Sr5ZnGa4 (P4/mmm) | DFT (r2SCAN) | zinc 3d occupation number per atom 10 | Zn 3d-band center vs. E_F (occupied states) -7.18 eV | gallium 4s occupation number per atom 1.7 | Ga 4s-band center vs. E_F (occupied states) -5.71 eV | gallium 4p occupation number per atom 2.7 | Ga 4p-band center vs. E_F (occupied states) -1.13 eV
Hf4MoC3N2 (R-3m, #166) | DFT (r2SCAN) | hafnium 5d occupation number per atom 2.5 | Hf 5d-band center vs. E_F (occupied states) -4.60 eV | molybdenum 4d occupation number per atom 4.6 | Mo 4d-band center vs. E_F (occupied states) -4.04 eV | carbon 2p occupation number per atom 3.3 | C 2p-band center vs. E_F (occupied states) -4.35 eV
KBa4B3N6 (Im-3m, #229) | DFT (r2SCAN) | potassium 3p occupation number per atom 6.0 | mean energy of the filled potassium 3p states measured from the valence band edge -12.80 eV | barium 5p occupation number per atom 6.0 | mean energy of the filled barium 5p states measured from the valence band edge -12.11 eV | boron 2p occupation number per atom 1.6 | mean energy of the filled boron 2p states measured from the valence band edge -2.83 eV
NiTi3Sn2(PO4)6 (R3, #146) | r2SCAN+U | tin 5p occupation number per atom 0.9 | mean energy of the filled tin 5p states measured from the valence band edge -2.91 eV | phosphorus 3p occupation number per atom 1.0 | mean energy of the filled phosphorus 3p states measured from the valence band edge -5.37 eV | oxygen 2p occupation number per atom 5.0 | mean energy of the filled oxygen 2p states measured from the valence band edge -3.15 eV
Ag2Au3Ga (C2/c, #15) | DFT (r2SCAN) | silver 4d occupation number per atom 9.8 | Ag 4d-band center vs. E_F (occupied states) -4.63 eV | gold 5d occupation number per atom 9.7 | Au 5d-band center vs. E_F (occupied states) -4.58 eV | gallium 4s occupation number per atom 1.4 | Ga 4s-band center vs. E_F (occupied states) -6.71 eV
Ba2PdPtAu6 (C2/m) | DFT (r2SCAN) | gold 5d occupation number per atom 9.8 | Au 5d-band center vs. E_F (occupied states) -4.44 eV
CuMn3Sn2S8 (R3m, #160) | DFT (r2SCAN) | tin 5p occupation number per atom 1.9 | sulfur 3p occupation number per atom 4.8 | S 3p-band center vs. E_F (occupied states) -3.67 eV
TlIn2CrCl6 (P21/c, #14) | r2SCAN+U+rVV10 | thallium 6s occupation number per atom 1.9 | mean energy of the filled thallium 6s states measured from the valence band edge -4.28 eV | thallium 6p occupation number per atom 0.8 | indium 5s occupation number per atom 1.8 | mean energy of the filled indium 5s states measured from the valence band edge -2.22 eV | indium 5p occupation number per atom 0.9
murdochite-type Mg6MnO8 | r2SCAN+U | manganese 3d occupation number per atom 4.8 | mean energy of the filled manganese 3d states measured from the valence band edge -3.15 eV | oxygen 2p occupation number per atom 5.4 | mean energy of the filled oxygen 2p states measured from the valence band edge -1.89 eV
YCo6Si6 (P6/mmm, #191) | DFT (r2SCAN) | yttrium 4d occupation number per atom 2.6 | Y 4d-band center vs. E_F (occupied states) -3.98 eV | cobalt 3d occupation number per atom 8.0 | Co 3d-band center vs. E_F (occupied states) -2.03 eV | silicon 3p occupation number per atom 2.8 | Si 3p-band center vs. E_F (occupied states) -4.37 eV
TiNb12Al3 (Pmmm, #47) | DFT (r2SCAN) | titanium 3d occupation number per atom 2.7 | Ti 3d-band center vs. E_F (occupied states) -1.27 eV | niobium 4d occupation number per atom 4.3 | Nb 4d-band center vs. E_F (occupied states) -1.79 eV | aluminum 3p occupation number per atom 2.2 | Al 3p-band center vs. E_F (occupied states) -2.43 eV
Sr2MgGa4Al3 (P-4m2, #115) | DFT (r2SCAN) | gallium 4s occupation number per atom 1.2 | Ga 4s-band center vs. E_F (occupied states) -6.47 eV | gallium 4p occupation number per atom 2.6 | Ga 4p-band center vs. E_F (occupied states) -2.60 eV | aluminum 3p occupation number per atom 2.3 | Al 3p-band center vs. E_F (occupied states) -3.25 eV
HfMn4Sn (F-43m, #216) | DFT (r2SCAN) | hafnium 5d occupation number per atom 3.3 | Hf 5d-band center vs. E_F (occupied states) -2.32 eV | manganese 3d occupation number per atom 5.8 | Mn 3d-band center vs. E_F (occupied states) -2.61 eV | tin 5s occupation number per atom 1.4 | Sn 5s-band center vs. E_F (occupied states) -8.55 eV
LiPt2CdH (P4/mmm, #123) | DFT (r2SCAN) | platinum 5d occupation number per atom 9.2 | Pt 5d-band center vs. E_F (occupied states) -3.15 eV | cadmium 4d occupation number per atom 10 | Cd 4d-band center vs. E_F (occupied states) -8.97 eV | hydrogen 1s occupation number per atom 1.1 | H 1s-band center vs. E_F (occupied states) -7.73 eV
LaYMo2O8 (I-4) | r2SCAN+U | molybdenum 4d occupation number per atom 3.5 | mean energy of the filled molybdenum 4d states measured from the valence band edge -5.44 eV | oxygen 2p occupation number per atom 4.8 | mean energy of the filled oxygen 2p states measured from the valence band edge -4.44 eV
K3AlAs2 (P-1, #2) | r2SCAN+rVV10 | potassium 3p occupation number per atom 6.0 | mean energy of the filled potassium 3p states measured from the valence band edge -14.80 eV | aluminum 3p occupation number per atom 1.9 | arsenic 4s occupation number per atom 1.6 | mean energy of the filled arsenic 4s states measured from the valence band edge -9.73 eV | arsenic 4p occupation number per atom 4.4
CaHgTi2O6 (C2/c, #15) | DFT (r2SCAN) | mercury 5d occupation number per atom 9.7 | mean energy of the filled mercury 5d states measured from the valence band edge -5.02 eV | titanium 3d occupation number per atom 2.0 | mean energy of the filled titanium 3d states measured from the valence band edge -2.57 eV | oxygen 2p occupation number per atom 5.0 | mean energy of the filled oxygen 2p states measured from the valence band edge -1.84 eV
Te6O11Cl2 (Cmcm, #63) | r2SCAN+rVV10 | tellurium 5s occupation number per atom 1.5 | mean energy of the filled tellurium 5s states measured from the valence band edge -8.25 eV | tellurium 5p occupation number per atom 1.8 | mean energy of the filled tellurium 5p states measured from the valence band edge -4.51 eV | chlorine 3p occupation number per atom 5.6 | mean energy of the filled chlorine 3p states measured from the valence band edge -1.16 eV
Cr2Pd9In (P4/mmm) | DFT (r2SCAN) | chromium 3d occupation number per atom 4.8 | Cr 3d-band center vs. E_F (occupied states) -1.80 eV | palladium 4d occupation number per atom 9.3 | Pd 4d-band center vs. E_F (occupied states) -2.71 eV | indium 5s occupation number per atom 1.1 | In 5s-band center vs. E_F (occupied states) -5.99 eV
Pd6Ag5Sn (P2/m) | DFT (r2SCAN) | tin 5p occupation number per atom 2.6 | Sn 5p-band center vs. E_F (occupied states) -4.13 eV
Cu2Au5In (I4/mmm, #139) | DFT (r2SCAN) | indium 5p occupation number per atom 2.6 | In 5p-band center vs. E_F (occupied states) -4.27 eV
Y2Pt6B (R-3m, #166) | DFT (r2SCAN) | yttrium 4d occupation number per atom 2.0 | Y 4d-band center vs. E_F (occupied states) -4.06 eV | platinum 5d occupation number per atom 9.0 | Pt 5d-band center vs. E_F (occupied states) -3.88 eV | boron 2p occupation number per atom 2.6 | B 2p-band center vs. E_F (occupied states) -5.68 eV
scheelite-type RaMoO4 | DFT (r2SCAN) | molybdenum 4d occupation number per atom 3.4 | mean energy of the filled molybdenum 4d states measured from the valence band edge -3.18 eV | oxygen 2p occupation number per atom 4.9 | mean energy of the filled oxygen 2p states measured from the valence band edge -1.52 eV
Ba3Ca7 (C2/m) | DFT (r2SCAN) | barium 5p occupation number per atom 6.0 | Ba 5p-band center vs. E_F (occupied states) -14.40 eV